Computed values

- KO3RbSn2 [R-3m, no. 166]: PBEsol length of lattice vector a 6.048 Å, unit-cell edge length c 14.65 Å